Simulation summary

With PBEsol, we obtain for SnGe (space group F-43m) a D_calc of 5.564 g/cm³, a mean nearest-neighbor separation of 2.647 Å, a lattice constant a of 6.113 Å and a Sn-site bond length averaged over the 4 nearest neighbours of 2.647 Å.